Calculated properties

BiAlS2 (#15) by DFT-HSE06 → computed VBM–CBM gap 0.0 eV
AlB3P2As2 (#35) by LAK → computed VBM–CBM gap 1.2 eV
In2Si2S3O3 (#1) by DFT-HSE06 → computed VBM–CBM gap 2.7 eV
CdHg3Se2Te2 (#160) by DFT-HSE06 → computed VBM–CBM gap 0.0 eV
AlZr2Ag (#123), at the lattice parameters of MgZr2Al by DFT-HSE06 → computed VBM–CBM gap 0.0 eV
NaCsPH (#156), at a pressure of 3 GPa by DFT-r2SCAN → computed VBM–CBM gap 1.8 eV
2H-WS2 (P63/mmc), at 3 GPa by mBEEF → computed VBM–CBM gap 1.1 eV; vs expt.: WS2 (P63/mmc) at ambient pressure: band gap = 1.4 eV (indirect, bulk)
InPd (#166) by DFT-HSE06 → computed VBM–CBM gap 0.0 eV; vs expt.: InPd (B2, Pm-3m): band gap = 0 eV (a metal, no gap)
Ga3Co2Ti3 (#189) by PBEsol+DMFT → computed VBM–CBM gap 0.0 eV
In2Y2Se (#166) by DFT-HSE06 → computed VBM–CBM gap 0.0 eV
AlAgTaTi (#47) by HISS → computed VBM–CBM gap 0.0 eV
Au2Ag2Nb (#8) by DFT-HSE06 → computed VBM–CBM gap 0.0 eV
GaTaSeCl4 (#5) by DD-r2SCANH → computed VBM–CBM gap 3.4 eV
Mg2SeTe (#166), uniaxial [1-100] strain of +1% by SOGGA11 → computed VBM–CBM gap 0.8 eV
beta-TaNO, ε_biax = +0.8% in the (010) plane by rVV10 → computed VBM–CBM gap 2.0 eV; vs expt.: unstrained TaNO (P21/c): band gap = 2.29 eV
Sn2V6O (#164), at the lattice parameters of Ti6Sn2O by DFT (LDA) → computed VBM–CBM gap 0.0 eV
ZnRu2V (#123), uniaxial [110] strain of -0.5% by DFT-PBEsol → computed VBM–CBM gap 0.0 eV
K4SnGeSe2Te2 (Pm) by DFT-HSE06 → computed VBM–CBM gap 1.4 eV
Cs2Y2S3Te (P3m1) by DFT-PBEsol → computed VBM–CBM gap 0.8 eV
In2MgSeS3 (#1) by r2SCAN0+SOC → computed VBM–CBM gap 3.6 eV
Sc2ZrZn (P4/mmm) by DFT-HSE06 → computed VBM–CBM gap 0.0 eV
Zr5Co (P4/mmm), +4.5% shear strain between [100] and [001] by DFT-HSE06 → computed VBM–CBM gap 0.0 eV
CaGeF6 (#225) by DFT-PBEsol → computed VBM–CBM gap 6.3 eV
AuRhLa2 (#160) by DFT-HSE06 → computed VBM–CBM gap 0.0 eV